Ag4SeTe (space group Pc), (010) surface, 4.3 Å film
functional: SCAN
conduction band minimum below the vacuum level: 3.70 eV

ScAlN2 (space group P3m1), (11-20) surface, 6.7 Å film
functional: HSE06
conduction band minimum below the vacuum level: 1.83 eV

Zn4MgS5 (space group R3m, no. 160), (11-20) surface plane, 3.9 Å thin film
functional: LDA
conduction band minimum below the vacuum level: 3.10 eV

LaSiGeTaO8 (space group I-4m2, no. 119), (100) surface plane, 10.4 Å thin film
functional: HSE06@PBE
conduction band minimum below the vacuum level: 3.60 eV

BiSbTe3, 2D sheet
functional: rSCAN
remark: doubtful
conduction band minimum below the vacuum level: 4.32 eV

Al2B2N3P (space group Cm, no. 8), (010) surface plane, 6.7 Å thin film
functional: PBEsol
conduction band minimum below the vacuum level: 3.33 eV

GeSi2N4 (space group P21/m), (010) surface, 6.0 Å film
functional: HSE06@PBE
conduction band minimum below the vacuum level: 4.23 eV

Al3B2P5 (space group Imm2, no. 44), (100) surface plane, 7.2 Å thin film
functional: PBE
conduction band minimum below the vacuum level: 4.54 eV